We ran transition-state theory on r2SCAN+rVV10 on MoO2Cl2 adsorbed on a full inhibitor layer of (dimethylamino)trimethylsilane (bound by SiMe3(NMe2) → SiC5H14N* + ½ H2; 1.9 per nm²), less one molecule per cell, on bare Cu(110) surface (in-plane cell area 1.08 nm², pressure of the gas 10 Pa) (remark: not checked against measurements; with estimated vibrations) and found that its log10 of the equilibrium fractional coverage by the intact molecule, ignoring reactions (400 °C) is 0.0.
When Mo(CO)6 adsorbed on a full inhibitor layer of methanethiol (bound by MeSH → CH3S* + ½ H2; 6.2 per nm²), less one molecule per cell, on bare TiN(100) surface (in-plane cell area 1.78 nm², pressure of the gas 10 Pa) is calculated with transition-state theory on rev-vdW-DF2//r2SCAN+rVV10 (remark: not checked against measurements; with estimated vibrations), the log10 of the equilibrium fractional coverage by the intact molecule, ignoring reactions (250 °C) is -10.4.
When MoOCl4 adsorbed on a full inhibitor layer of aniline (bound by aniline → C6H6N* + ½ H2; 2.7 per nm²), less one molecule per cell, on bare W(110) surface (in-plane cell area 1.48 nm², pressure of the gas 10 Pa) is calculated with transition-state theory on rev-vdW-DF2//r2SCAN+rVV10 (remark: not checked against measurements; its electronic state is in doubt; with estimated vibrations), the log10 of the equilibrium fractional coverage by the intact molecule, ignoring reactions (400 °C) is 0.0.
We ran transition-state theory on HSE06-D3(BJ)//r2SCAN+rVV10 on tetrakis(dimethylamido)hafnium adsorbed on a full inhibitor layer of pinacolborane (bound by HBpin + H* → BC6H12O2* + H2; 3.3 per nm²), less one molecule per cell, on amorphous HfO2 with 6.7 OH per nm² (1.19 nm² cell, gas at 10 Pa) (remark: not checked against measurements; one patch of a glass that a learned potential made; with estimated vibrations) and found that its log10 of the equilibrium fractional coverage by the intact molecule, ignoring reactions (250 °C) is -6.6.
We ran transition-state theory on ωB97M-V//r2SCAN+rVV10 on tetrakis(dimethylamido)hafnium adsorbed on a full inhibitor layer of 1,2-ethanedithiol (bound by ethanedithiol + NH2* → C2H5S2* + NH3; 3.4 per nm²) on a-Si3N4 surface bearing 4.3 NH2 groups and 4.3 NH groups per nm² (in-plane cell area 1.16 nm², pressure of the gas 10 Pa) (remark: not checked against measurements; one patch of a glass that a learned potential made; the reference layer relaxed to a lower form; the slab has a lower form; with estimated vibrations) and found that its log10 of the equilibrium fractional coverage by the intact molecule, ignoring reactions (250 °C) is -7.3.
When tetrakis(ethylmethylamido)hafnium adsorbed on hydroxylated (0001) surface of wurtzite ZnO with 5.6 bridging OH groups per nm² (in-plane cell area 1.08 nm², pressure of the gas 10 Pa) is calculated with transition-state theory on optB88-vdW//r2SCAN+rVV10 (remark: not checked against measurements; includes a rearrangement of the surface; the polar slab has an unscreened field), the log10 of the equilibrium fractional coverage by the intact molecule, ignoring reactions (250 °C) is 0.0.
We ran transition-state theory on optB88-vdW//r2SCAN+rVV10 on tricarbonyl(trimethylenemethane)ruthenium adsorbed on a full inhibitor layer of butylsilane (bound by SiH3(nBu) → SiC4H10* + H2; 6.3 per nm²) on bare Ru(0001) surface (in-plane cell area 1.57 nm², pressure of the gas 10 Pa) (remark: not checked against measurements; the reference layer relaxed to a lower form; with estimated vibrations) and found that its log10 of the equilibrium fractional coverage by the intact molecule, ignoring reactions (250 °C) is -9.7.
We ran transition-state theory on r2SCAN+rVV10 on MoCl5 adsorbed on a full inhibitor layer of FC6H4NH2 (bound by FC6H4NH2 → C6H5NF* + ½ H2; 2.6 per nm²), less one molecule per cell, on bare Mo(110) surface (in-plane cell area 1.54 nm², pressure of the gas 10 Pa) (remark: not checked against measurements; its electronic state is in doubt; with estimated vibrations) and found that its log10 of the equilibrium fractional coverage by the intact molecule, ignoring reactions (400 °C) is 0.0.
When triisobutylaluminium adsorbed on a full inhibitor layer of (dimethylamino)trimethylsilane (bound by SiMe3(NMe2) + H* → SiC3H9* + C2H7N; 2.8 per nm²), less one molecule per cell, on amorphous SiO2 with 4.1 OH per nm² (1.45 nm² cell, gas at 10 Pa) is calculated with transition-state theory on r2SCAN+rVV10 (remark: not checked against measurements; one patch of a glass that a learned potential made; the slab has a lower form; with estimated vibrations), the log10 of the equilibrium fractional coverage by the intact molecule, ignoring reactions (250 °C) is -6.8.
We ran transition-state theory on optB88-vdW//r2SCAN+rVV10 on RuO4 adsorbed on hydroxylated rutile SnO2(110) with terminal and bridging OH at 4.7 and 4.7 per nm² respectively (in-plane cell area 1.29 nm², pressure of the gas 10 Pa) (remark: not checked against measurements; sensitive to the slab's thickness) and found that its log10 of the equilibrium fractional coverage by the intact molecule, ignoring reactions (250 °C) is -7.4.
We ran transition-state theory on HSE06-D3(BJ)//r2SCAN+rVV10 on tricarbonyl(trimethylenemethane)ruthenium adsorbed on a full inhibitor layer of 3-hexyne (bound by hexyne + H* → C6H11*; 2.7 per nm²) on amorphous WO3 surface bearing 4.1 OH groups per square nanometer, a model of the native oxide on W metal (in-plane cell area 1.46 nm², pressure of the gas 10 Pa) (remark: not checked against measurements; one patch of a glass that a learned potential made; with estimated vibrations) and found that its log10 of the equilibrium fractional coverage by the intact molecule, ignoring reactions (250 °C) is -7.8.
When tricarbonyl(trimethylenemethane)ruthenium adsorbed on a full inhibitor layer of (dimethylamino)trimethylsilane (bound by SiMe3(NMe2) → SiC4H12N* + CH3*; 1.1 per nm²) on bare W-terminated WC(0001) (in-plane cell area 0.88 nm², pressure of the gas 10 Pa) is calculated with transition-state theory on rev-vdW-DF2//r2SCAN+rVV10 (remark: not checked against measurements; with estimated vibrations), the log10 of the equilibrium fractional coverage by the intact molecule, ignoring reactions (250 °C) is 0.0.
We ran transition-state theory on r2SCAN+rVV10 on HfCl4 adsorbed on a full inhibitor layer of acetic acid (bound by AcOH + OH* → C2H3O2* + H2O; 4.5 per nm²) on hydroxylated monoclinic ZrO2(-111), with 4.5 bridging OH per nm² (1.33 nm² cell, gas at 10 Pa) (remark: not checked against measurements; the adsorbed precursor has a lower state, perhaps behind a barrier; with estimated vibrations) and found that its log10 of the equilibrium fractional coverage by the intact molecule, ignoring reactions (250 °C) is 0.0.
We ran transition-state theory on r2SCAN+rVV10 on tetrakis(tert-butoxo)hafnium adsorbed on bare amorphous Al2O3 (1.11 nm² cell, gas at 10 Pa) (remark: crowded by its periodic images; one patch of a glass that a learned potential made) and found that its log10 of the equilibrium fractional coverage by the intact molecule, ignoring reactions (250 °C) is 0.0.
When tetrakis(dimethylamido)hafnium adsorbed on a full inhibitor layer of butylphosphonic acid (bound by BuPO3H2 → PC4H10O3* + ½ H2; 5.4 per nm²) on bare Co(0001) surface (in-plane cell area 1.47 nm², pressure of the gas 10 Pa) is calculated with transition-state theory on optB88-vdW//r2SCAN+rVV10 (remark: not checked against measurements; with estimated vibrations), the log10 of the equilibrium fractional coverage by the intact molecule, ignoring reactions (250 °C) is -8.6.
We ran transition-state theory on ωB97M-V//r2SCAN+rVV10 on (1-ethyl-1,4-cyclohexadiene)(ethylbenzene)ruthenium adsorbed on amorphous Si2N2O surface model with NH2, OH and NH groups at respective areal densities of 1.7, 3.4 and 3.4 nm⁻² (in-plane cell area 1.18 nm², pressure of the gas 10 Pa) (remark: not checked against measurements; one patch of a glass that a learned potential made; the slab has a lower form) and found that its log10 of the equilibrium fractional coverage by the intact molecule, ignoring reactions (250 °C) is -4.4.